First-principles data

r2SCAN+U run on Fe2TiO5 in C2/c finished: vib. free energy (50 K) = 68 meV per atom, vib. free energy (100 K) = 68 meV per atom, vib. free energy (200 K) = 60 meV per atom, vib. free energy (298 K) = 46 meV per atom, vib. free energy (600 K) = -33 meV per atom, vib. free energy (1000 K) = -194 meV per atom